Relaxed structures from a DFT study of these cases:
- a 2-atom Mn cluster on Si(111), with one H on each top Si atom
- a single Mn adatom on Si(111), with one H on each top Si atom
- a 3-atom Mn cluster on Si(111), with one H on each top Si atom

They can include metastable forms and reference structures, such as a clean host or a free molecule. Learned potentials proposed many of the starting structures, and made any amorphous part.

A slab (H18Mn3Si54, net moment 11 μB), relaxed in r2SCAN+rVV10 with the first 27 atoms held:
75
Lattice="11.531 0 0 -5.7655 9.9861 0 0 0 28.5" pbc="T T F"
H 1.922 1.11 2
H 5.766 1.11 2
H 9.609 1.11 2
H 0 4.438 2
H 3.844 4.438 2
H 7.687 4.438 2
H -1.922 7.767 2
H 1.922 7.767 2
H 5.766 7.767 2
Si 1.922 1.11 3.496
Si 5.766 1.11 3.496
Si 9.609 1.11 3.496
Si 0 4.438 3.496
Si 3.844 4.438 3.496
Si 7.687 4.438 3.496
Si -1.922 7.767 3.496
Si 1.922 7.767 3.496
Si 5.766 7.767 3.496
Si 0 0 4.28
Si 3.844 0 4.28
Si 7.687 0 4.28
Si -1.922 3.329 4.28
Si 1.922 3.329 4.28
Si 5.766 3.329 4.28
Si -3.844 6.657 4.28
Si 0 6.657 4.28
Si 3.844 6.657 4.28
Si 0.011 0.006 6.606
Si 3.857 0.01 6.631
Si 7.669 0.013 6.624
Si 1.938 3.338 6.63
Si 5.76 3.325 6.649
Si 9.593 3.336 6.629
Si 3.846 6.635 6.623
Si 7.684 6.642 6.629
Si 0 6.658 6.641
Si 0.002 2.232 7.347
Si 3.84 8.873 7.303
Si 7.685 2.22 7.448
Si -1.921 5.55 7.433
Si 5.765 5.545 7.446
Si 1.919 5.553 7.442
Si -3.833 8.871 7.354
Si 0.001 8.874 7.441
Si 3.836 2.215 7.461
Si 3.876 8.892 9.61
Si 0.003 2.202 9.672
Si -3.864 8.888 9.681
Si 3.789 2.192 9.834
Si 7.693 2.209 9.815
Si -1.933 5.549 9.796
Si 1.93 5.547 9.812
Si 5.754 5.566 9.813
Si -0.003 8.887 9.811
Si 9.642 1.085 10.507
Si -0.009 4.401 10.514
Si -1.962 7.787 10.522
Si 1.982 7.809 10.484
Si 5.759 7.807 10.531
Si 1.854 1.073 10.594
Si 5.749 1.119 10.569
Si 3.843 4.425 10.569
Si 7.678 4.439 10.561
H -0.016 4.292 12.021
H -2.057 7.838 12.027
H 2.192 7.941 11.996
H 5.762 1.1 12.065
H 3.833 4.445 12.066
H 7.694 4.449 12.058
Mn -0.071 1.377 12.242
Mn 4.336 9.17 12.201
Mn -4.636 9.264 12.236
H 10.223 0.602 13.213
H 5.617 8.576 13.218
H 1.104 0.656 13.32

A slab (H18Mn3Si54, net moment 3 μB), relaxed in PBEsol with the first 27 atoms held:
75
Lattice="11.531 0 0 -5.7655 9.9861 0 0 0 28.5" pbc="T T F"
H 1.922 1.11 2
H 5.766 1.11 2
H 9.609 1.11 2
H 0 4.438 2
H 3.844 4.438 2
H 7.687 4.438 2
H -1.922 7.767 2
H 1.922 7.767 2
H 5.766 7.767 2
Si 1.922 1.11 3.496
Si 5.766 1.11 3.496
Si 9.609 1.11 3.496
Si 0 4.438 3.496
Si 3.844 4.438 3.496
Si 7.687 4.438 3.496
Si -1.922 7.767 3.496
Si 1.922 7.767 3.496
Si 5.766 7.767 3.496
Si 0 0 4.28
Si 3.844 0 4.28
Si 7.687 0 4.28
Si -1.922 3.329 4.28
Si 1.922 3.329 4.28
Si 5.766 3.329 4.28
Si -3.844 6.657 4.28
Si 0 6.657 4.28
Si 3.844 6.657 4.28
Si 0.018 0.011 6.607
Si 3.836 0 6.633
Si 7.655 0.02 6.621
Si -1.922 3.331 6.63
Si 1.918 3.326 6.633
Si 5.788 3.335 6.633
Si 3.842 6.615 6.614
Si -3.845 6.665 6.631
Si -0.004 6.657 6.632
Si 3.836 8.866 7.243
Si -0.008 2.214 7.416
Si 3.857 2.229 7.392
Si 7.703 2.222 7.449
Si 1.912 5.543 7.425
Si -1.926 5.55 7.42
Si 5.775 5.553 7.431
Si -3.855 8.881 7.432
Si -0.011 8.875 7.424
Si 3.905 8.846 9.526
Si 3.925 2.274 9.739
Si -0.08 2.157 9.768
Si 7.746 2.207 9.814
Si 1.907 5.538 9.78
Si -1.926 5.554 9.771
Si 5.783 5.589 9.785
Si -3.933 8.845 9.791
Si -0.028 8.888 9.78
Si 1.976 1.155 10.351
Si 1.95 7.801 10.411
Si 5.8 1.117 10.54
Si -0.022 4.398 10.517
Si 7.689 4.441 10.535
Si 3.858 4.478 10.53
Si -1.964 7.779 10.534
Si 9.579 0.991 10.684
Si 5.671 7.757 10.718
Mn 0.19 0.161 11.779
Mn 3.66 8.923 11.825
H 1.877 1.112 11.918
H 5.751 1.121 12.045
H -0.022 4.399 12.026
H 3.852 4.438 12.038
H 7.695 4.465 12.043
H -1.953 7.77 12.041
H 2.222 7.827 11.985
Mn 5.531 8.206 13.112
H -4.899 9.509 13.324
H 3.876 8.519 13.483

A slab (H18Mn3Si54, net moment 3 μB), relaxed in rev-vdW-DF2 with the first 27 atoms held:
75
Lattice="11.531 0 0 -5.7655 9.9861 0 0 0 28.5" pbc="T T F"
H 1.922 1.11 2
H 5.766 1.11 2
H 9.609 1.11 2
H 0 4.438 2
H 3.844 4.438 2
H 7.687 4.438 2
H -1.922 7.767 2
H 1.922 7.767 2
H 5.766 7.767 2
Si 1.922 1.11 3.496
Si 5.766 1.11 3.496
Si 9.609 1.11 3.496
Si 0 4.438 3.496
Si 3.844 4.438 3.496
Si 7.687 4.438 3.496
Si -1.922 7.767 3.496
Si 1.922 7.767 3.496
Si 5.766 7.767 3.496
Si 0 0 4.28
Si 3.844 0 4.28
Si 7.687 0 4.28
Si -1.922 3.329 4.28
Si 1.922 3.329 4.28
Si 5.766 3.329 4.28
Si -3.844 6.657 4.28
Si 0 6.657 4.28
Si 3.844 6.657 4.28
Si 0.018 0.006 6.619
Si 3.838 0 6.64
Si 7.667 0.017 6.634
Si 1.918 3.326 6.642
Si 5.781 3.334 6.648
Si 9.603 3.331 6.64
Si 3.847 6.624 6.628
Si -0.003 6.657 6.642
Si 7.684 6.657 6.64
Si 3.843 8.867 7.306
Si -0.01 2.215 7.428
Si 3.852 2.225 7.422
Si -1.925 5.55 7.441
Si 1.916 5.544 7.439
Si -3.848 8.873 7.441
Si -0.008 8.878 7.436
Si 7.697 2.221 7.473
Si 5.771 5.551 7.462
Si 3.929 8.875 9.611
Si -0.077 2.178 9.791
Si 7.732 2.214 9.849
Si 3.889 2.256 9.783
Si 1.918 5.54 9.802
Si -1.931 5.554 9.804
Si 5.771 5.604 9.829
Si -3.918 8.832 9.807
Si -0.02 8.895 9.799
Si 1.936 1.123 10.415
Si 1.955 7.806 10.44
Si 5.785 1.121 10.58
Si -0.015 4.416 10.556
Si 7.677 4.448 10.578
Si 3.856 4.466 10.574
Si -1.947 7.78 10.568
Si 9.585 1.036 10.747
Si 5.72 7.776 10.788
H 1.888 1.122 11.981
H 2.137 7.862 12.003
Mn 3.692 8.948 11.954
H 5.741 1.109 12.086
H -0.009 4.406 12.064
H 3.834 4.435 12.08
H 7.693 4.467 12.086
H -1.938 7.78 12.075
Mn 0.115 0.339 12.157
Mn 5.6 8.188 13.205
H 3.916 8.442 13.608
H -5.044 9.623 13.699
